PET-MAD (a learned potential) gives the interfacial Si hop via Si⁰-Si³⁺-O in +6.0%-strained Si(111)/SiO2 (model A, entry #10, 2.34 Å Si-Si bond, 131° Si-O-Si angle) a formation energy with respect to the atom in crystalline silicon of 1.66 eV and an energy difference for the hop (final minus initial) of 1.86 eV.